Simulation summary

Calculations on triclinic BaZnSn2F8 (No. 2) with hybrid DFT (HSE06) yield a theoretical electronic band gap of 4.6 eV.